First-principles data

Calculations on the reaction Al(CH3)2Cl* → Al(CH3)2* + Cl* on Al/Rh-terminated RhAl(110) precovered with 15.8 Rh per nm² (1.01 nm² cell) with harmonic transition-state theory on r2SCAN+rVV10//rev-vdW-DF2 (remark: the same calculation in rev-vdW-DF2 missed its lab check on clean surfaces' barriers; an adsorbed state may be short-lived; it may split as it lands; may be too fast, as any rise to the separated fragments isn't counted) yield a log10 of the forward rate constant in s⁻¹ (200 °C) of 9.5, a log10 of the forward rate constant in s⁻¹ (300 °C) of 10.0 and a log10 of the forward rate constant in s⁻¹ (400 °C) of 10.3.
With harmonic transition-state theory on optB88-vdW//rev-vdW-DF2, we obtain for the reaction Ru(hfac)2(CO)2* + H* → Ru(hfac)(CO)2* + Hhfac* on Ru(0001) precovered with 5.0 H per nm² (1.59 nm² cell, Hhfac: hexafluoroacetylacetone (enol), hfac: hexafluoroacetylacetonate) (remark: the same calculation in rev-vdW-DF2 missed its lab check on clean surfaces' barriers; the layer rearranges into a higher form than its reference, and a lower one may exist; the search may have missed a lower arrangement of the layer; DFT didn't follow the whole path; may be too fast, as any rise to the separated fragments isn't counted) a log10 of the forward rate constant in s⁻¹ (200 °C, per site at unit coverages) of 1.3, a log10 of the forward rate constant in s⁻¹ (300 °C, per site at unit coverages) of 3.5 and a log10 of the forward rate constant in s⁻¹ (400 °C, per site at unit coverages) of 5.1.
Calculations on the reaction SiH3Cl* → SiH2Cl* + H* on Sc/Si-terminated ScSi(010) (axes c < a < b) with harmonic transition-state theory on r2SCAN+rVV10//rev-vdW-DF2 (remark: the same calculation in rev-vdW-DF2 missed its lab check on barriers; a lower path, on which other bonds change too, may exist; it probably has a faster way to split; only an estimate, as no saddle converged) yield a log10 of the forward rate constant in s⁻¹ (200 °C) of 8.4, a log10 of the forward rate constant in s⁻¹ (300 °C) of 9.2, a log10 of the forward rate constant in s⁻¹ (400 °C) of 9.7, a log10 of the backward rate constant in s⁻¹ (300 °C, per site at unit coverages) of 4.0 and a log10 of the reaction probability per collision from the gas (300 °C) of 0.0.
Calculations on bond scission in SiH3F* yielding SiH3* + F* on Si-terminated HfSi(210) (axes chosen so that b < c < a) with harmonic transition-state theory on optB88-vdW//rev-vdW-DF2 (remark: the same calculation in rev-vdW-DF2 missed its lab check on barriers) yield a log10 of the forward rate constant in s⁻¹ (200 °C) of 7.4, a log10 of the forward rate constant in s⁻¹ (300 °C) of 8.3, a log10 of the forward rate constant in s⁻¹ (400 °C) of 9.0, a log10 of the backward rate constant in s⁻¹ (300 °C, per site at unit coverages) of 5.3 and a log10 of the reaction probability per collision from the gas (300 °C) of 0.0.
Calculations on the reaction (Cp)* → CHCHCHCHCH* on Al-terminated Ni2Al3(10-11) with harmonic transition-state theory on rev-vdW-DF2 (remark: this method missed its lab check on barriers) yield a log10 of the forward rate constant in s⁻¹ (200 °C) of -3.3, a log10 of the forward rate constant in s⁻¹ (300 °C) of -0.3, a log10 of the forward rate constant in s⁻¹ (400 °C) of 1.7 and a log10 of the backward rate constant in s⁻¹ (300 °C) of 1.1.
Calculations on the elementary step AlHCl* → AlH* + Cl* at the Al/Ru-terminated (110) surface of RuAl with harmonic transition-state theory on optB88-vdW//rev-vdW-DF2 (remark: the same calculation in rev-vdW-DF2 missed its lab check on barriers) yield a log10 of the forward rate constant in s⁻¹ (200 °C) of 4.0, a log10 of the forward rate constant in s⁻¹ (300 °C) of 5.5, a log10 of the forward rate constant in s⁻¹ (400 °C) of 6.5 and a log10 of the backward rate constant in s⁻¹ (300 °C, per site at unit coverages) of 11.8.
With harmonic transition-state theory on optB88-vdW//rev-vdW-DF2, we obtain for BH3* + I* → BH2* + HI* over Mo(321) at an I precoverage of 6.3 per nm² (slab cell with a surface area of 1.11 nm²) (remark: the same calculation in rev-vdW-DF2 missed its lab check on clean surfaces' barriers; the barrier may be too high, as the path starts above the reactants' lowest state; the layer rearranges into a higher form than its reference, and a lower one may exist) a log10 of the forward rate constant in s⁻¹ (200 °C, per site at unit coverages) of -9.8, a log10 of the forward rate constant in s⁻¹ (300 °C, per site at unit coverages) of -5.7 and a log10 of the forward rate constant in s⁻¹ (400 °C, per site at unit coverages) of -2.8.
Calculations on the decomposition of CH2CHCH* into CHCHCH* and H* over Si/Ti-terminated TiSi2(131) in the C54 phase (lattice constants ordered a < b < c) with harmonic transition-state theory on RPBE//rev-vdW-DF2 yield a log10 of the forward rate constant in s⁻¹ (200 °C) of 4.7, a log10 of the forward rate constant in s⁻¹ (300 °C) of 6.1, a log10 of the forward rate constant in s⁻¹ (400 °C) of 7.0 and a log10 of the backward rate constant in s⁻¹ (300 °C, per site at unit coverages) of 8.1.
Calculations on H2O(ad) + O(ad) → 2 OH(ad) on (100)-oriented Ir with harmonic transition-state theory on RPBE//rev-vdW-DF2 (remark: a lower minimum lies just before the saddle) yield a log10 of the forward rate constant in s⁻¹ (200 °C, per site at unit coverages) of 12.8, a log10 of the forward rate constant in s⁻¹ (300 °C, per site at unit coverages) of 12.4 and a log10 of the forward rate constant in s⁻¹ (400 °C, per site at unit coverages) of 12.2.
With harmonic transition-state theory on r2SCAN+rVV10//rev-vdW-DF2, we obtain for the elementary step CH3C(CH2)NCCHN* → CH3C(CH)NCCHN* + H* at the Co/Si-terminated (110) surface of CoSi2 (remark: the same calculation in rev-vdW-DF2 missed its lab check on barriers) a log10 of the forward rate constant in s⁻¹ (200 °C) of 10.7, a log10 of the forward rate constant in s⁻¹ (300 °C) of 11.2, a log10 of the forward rate constant in s⁻¹ (400 °C) of 11.5 and a log10 of the backward rate constant in s⁻¹ (300 °C, per site at unit coverages) of 9.4.
With harmonic transition-state theory on RPBE//rev-vdW-DF2, we obtain for CHCC(O)CHCHCC(ads) → CHCCCHCHCC(ads) + O(ads) on the Rh(100) surface a log10 of the forward rate constant in s⁻¹ (200 °C) of -0.8, a log10 of the forward rate constant in s⁻¹ (300 °C) of 1.7, a log10 of the forward rate constant in s⁻¹ (400 °C) of 3.4 and a log10 of the backward rate constant in s⁻¹ (300 °C, per site at unit coverages) of 2.2.
Calculations on the reaction ZrCp2Cl2* + H* → ZrCpCl2* + CpH* on Si-terminated ZrSi2(021) (axes c < a < b) with harmonic transition-state theory on optB88-vdW//rev-vdW-DF2 (remark: the same calculation in rev-vdW-DF2 missed its lab check on barriers; the barrier may be far too high, as the path may not begin at the reactant's lowest pose; DFT didn't follow the whole path) yield a log10 of the forward rate constant in s⁻¹ (200 °C, per site at unit coverages) of -2.5, a log10 of the forward rate constant in s⁻¹ (300 °C, per site at unit coverages) of 0.3, a log10 of the forward rate constant in s⁻¹ (400 °C, per site at unit coverages) of 2.2 and a log10 of the backward rate constant in s⁻¹ (300 °C, per site at unit coverages) of -4.8.